- SmOs2Si2 (I4/mmm, No. 139): r²SCAN Im ε_inter at ħω = 0.5 eV 46, Im ε_inter at ħω = 0.75 eV 30, Im ε_inter at ħω = 1 eV 20, Im ε_inter at ħω = 1.25 eV 14, Im ε_inter at ħω = 1.5 eV 12, Im ε_inter at ħω = 2 eV 8.8
- NiPtGa (Pnma, No. 62): r²SCAN Im ε_inter at ħω = 3 eV 11, Im ε_inter at ħω = 5 eV 7.0
- Sr2Zn3Al4Ge (P-4m2, No. 115): r²SCAN Im ε_inter at ħω = 3 eV 20, Im ε_inter at ħω = 5 eV 4.8
- YMg4Rh2 (P4_2/mnm, No. 136): r²SCAN Im ε_inter at ħω = 0.5 eV 50, Im ε_inter at ħω = 0.75 eV 45, Im ε_inter at ħω = 1 eV 36, Im ε_inter at ħω = 1.25 eV 31, Im ε_inter at ħω = 1.5 eV 24, Im ε_inter at ħω = 2 eV 17